Computed values

With r2SCAN+D4, we obtain for GaBN₂ [P4̄m2, tetragonal] a mean electron effective mass of 0.46 electron masses.
With PBEsol, we obtain for Ti₂Si₃C₅ [P3m1, trigonal] a mean electron effective mass of 0.70 electron masses.
Calculations on AlB7N8 [Cmm2] (-3% uniaxial strain along [001]) with GFN1-xTB (tight binding) (remark: doubtful: it relaxed to a cell whose proportions differ from the given one's by over 8%) yield a mean electron effective mass of 1.19 electron masses.
Calculations on 6H-silicon carbide [P6₃mc, hexagonal] (+1% equibiaxial strain in (0001)) with PBEsol+D3(BJ) yield a mean electron effective mass of 0.45 electron masses. Measurements on unstrained SiC (6H, P63mc) find an electron mass of 0.69 m_e.
With GLLB-SC, we obtain for palladium thiophosphate [P3̄m1, trigonal] a mean electron effective mass of 1.15 electron masses.
Calculations on Sn5Ge3O8 [Cm] (at 0.5 GPa) with rev-vdW-DF2 yield a mean electron effective mass of 0.38 electron masses.
With PBEsol, we obtain for MgCdSSe [P3m1, trigonal] (uniaxial strain ε = +2.4% along [112̄0]) a mean electron effective mass of 0.16 electron masses.
Calculations on In₂GeSiO₇ [Cm, monoclinic] with PBEsol yield a mean electron effective mass of 0.30 electron masses.
With MS2, we obtain for a sheet of Pb2SeTe (remark: doubtful) a mean electron effective mass of 0.15 electron masses.
Calculations on Mg4ZrN4 [P-43m] with rVV10 yield a mean electron effective mass of 0.39 electron masses.
Calculations on SiGe5N8 [Pm] (-1.5% uniaxial strain along [010]) with PBEsol yield a mean electron effective mass of 0.30 electron masses.
Calculations on RbLiTa2O6 [Amm2] (-2% biaxial strain in the (001) plane) with PBE yield a mean electron effective mass of 0.51 electron masses.
With PBE, we obtain for SiCO4 [P4/nbm] a mean electron effective mass of 0.28 electron masses.
Calculations on Ge₂SSe [Pmn2₁, orthorhombic] with rev-vdW-DF2 yield a mean electron effective mass of 0.29 electron masses.
With PBEsol, we obtain for rock-salt BaSe [Fm-3m] (+3.6% uniaxial strain along [111]) a mean electron effective mass of 0.40 electron masses.
With PBEsol, we obtain for YSc₂Al₂N₅ [R3m, rhombohedral] (remark: doubtful: the gap is so narrow that the bands may be inverted) a mean electron effective mass of 0.30 electron masses.